{"compound": "Si2CGe", "space_group": "R3m", "system": "neutral F_i center, 28-atom simulation cell", "method": "RPBE+D3", "near-Fermi-level density of states (DOS, window half-width ≈ 0.4 eV) [states/eV per atom]": 0.180}